{"compound": "Ga-Zn-O in the amorphous phase (Ga:Zn at. ratio 1:1)", "system": "O atom (bonded to 2 Ga and 1 Zn at 1.83 to 1.90 Å) (the higher in coupling of 2 such), melt-quench model no. 8, without defects", "method": "r2SCAN with semicore states", "remark": "such values missed their lab check; a learned potential made the glass", "¹⁷O C_Q [MHz]": 5.90}